With r²SCAN+rVV10, we obtain for the point defect Pd(Ni) (4-fold site) in Ca2CoNi3As4 (C222) (substituted fraction x = 1/9) (remark: doubtful: it includes the strain energy of another functional's geometry) a ΔE_sub of -0.3 eV.
With GAM, we obtain for a (110) slab of Y3Ru2Zn (P4/mmm) (9.6 Å thick film) (remark: doubtful: it includes the strain energy of another functional's geometry) a surface energy γ of 1.5 J/m².